Computed values

potassium chromium disulfide (space group P-3m1), (10-10) surface, 12.4 Å film; SCAN; magnetic moment: 0.75 μB per atom
CrCuBaTe3 (space group P2_1/m), (010) surface, 4.2 Å film; r²SCAN; magnetic moment: 0.50 μB per atom
fergusonite gadolinium niobate, (010) surface, 11.0 Å film; HSE06; magnetic moment: 1.17 μB per atom
FeCoPd2 (space group I4/mmm), (100) surface, 3.7 Å film; PBEsol+SOC; magnetic moment: 1.46 μB per atom
NaCl-type plutonium monobismuthide; MS-PBEl (remark: not the ground state); magnetic moment: 2.53 μB per atom
Ru2LaSb2, slab model of the (101) surface, about 8 Å thick (on the ordered crystal's own axes), with As for the outermost Sb; r²SCAN; magnetic moment: 0.19 μB per atom
ReRb2I6 (space group Fm-3m), (111) surface, 6.5 Å film; r²SCAN (remark: not the ground state); magnetic moment: 0.33 μB per atom
MoFe2Pt3 (space group P4/mmm); WC; magnetic moment: 1.13 μB per atom
TlNdSe2 (space group R-3m); PBEsol (remark: not the ground state); magnetic moment: 0.75 μB per atom
Ni3CoYb2Si4 (space group C222); r²SCAN+SOC (remark: 4f moments left out); magnetic moment: 0.10 μB per atom
Ag2RhF8 (space group C2/m), (100) surface, 4.8 Å film; HISS (remark: doubtful: the cells may be in different spin or electronic states, so their differences needn't come from the stated change); magnetic moment: 0.18 μB per atom
AuFe2Zr3, slab model of the (101) surface, about 9 Å thick (on the ordered crystal's own axes), with Co for the outermost Fe; PBEsol; magnetic moment: 0.16 μB per atom
CoRh (space group I4_1/amd), (110) surface, 6.4 Å film; HSE06; magnetic moment: 1.68 μB per atom
ZnNi8Ir2 (space group C2/m), (001) surface, 10.9 Å film; HISS; magnetic moment: 0.84 μB per atom
Al12Cr (space group Im-3), (001) surface, 7.5 Å film; PBEsol; magnetic moment: 0.06 μB per atom
Fe4RuZr5 (space group P4/mmm), (101) surface, 6.2 Å film; PBEsol; magnetic moment: 0.50 μB per atom
Al6Ag2NiCo3 (space group I4mm); PBEsol; magnetic moment: 0.07 μB per atom
AlB2-type CrB2 (space group P6/mmm), (10-11) surface, 7.7 Å film; r²SCAN; magnetic moment: 0.22 μB per atom
PdNi2Zn3, (110) film, about 8 Å thick, with Mn for the outermost Ni; HSE06; magnetic moment: 0.71 μB per atom
TaSiP, slab model of the (100) surface, about 8 Å thick (on the ordered crystal's own axes), with V for the outermost Ta; HSE06; magnetic moment: 0.19 μB per atom
Au2MnMg (space group Fm-3m); PBEsol; magnetic moment: 1.01 μB per atom
Cs2NiBr5 (space group I4mm); HSE06; magnetic moment: 0.12 μB per atom
GdLiO2 (space group Pnma), (100) surface, 11.3 Å film; r²SCAN; magnetic moment: 1.75 μB per atom
Ni3CoFe (space group I4mm), (100) surface, 4.9 Å film; PBEsol; magnetic moment: 1.30 μB per atom